First-principles data

CdYSn2 intermetallic (P4/mmm); DFT-HSE06; computed electronic band gap: 0.00 eV
lithium manganese tin selenide Li2MnSnSe4 (I-4), -3% biaxial strain in the (001) plane; DFT-PBEsol; magnetization M: 0.00 μB per atom